Computed values

GGA-PBEsol predicts that In2Ga3AsP4 (R3m) (remark: doubtful: the gap is so narrow that the bands may be inverted) has an effective mass of electrons of 0.05 m_e.
BLYP gives magnesium mercury sulfide (MgHgS2) (I-42d) an effective mass of electrons of 0.18 m_e.
LAK predicts that rubidium copper iodide (Rb3CuI2) (Immm) (remark: doubtful) has an effective mass of electrons of 0.75 m_e.
GGA-PBEsol gives YHgO6I (P312) an effective mass of electrons of 0.43 m_e.
optB88-vdW predicts that WMo2S4Te2 (Cm) has an effective mass of electrons of 0.69 m_e.
r2SCAN+D3(BJ)-ATM gives Ir4P4Te3S (R3) an effective mass of electrons of 0.66 m_e.
rev-vdW-DF2 gives barium tin sulfide (Ba2SnS3) (C2/c) an effective mass of electrons of 0.66 m_e.
GGA-PBEsol predicts that BeMg3SeS3 (Cm) has an effective mass of electrons of 0.27 m_e.
r²SCAN gives CaMg2CdO4 (Cmmm) an effective mass of electrons of 0.32 m_e.
vdW-DF3-opt2 gives Al6As5Sb (P3m1) an effective mass of electrons of 0.32 m_e.
optB88-vdW predicts that silver yttrium sulfide (AgYS2) (I41/amd) has an effective mass of electrons of 0.26 m_e.
vdW-DF-cx gives CaAlSiN3 (P21) an effective mass of electrons of 1.13 m_e.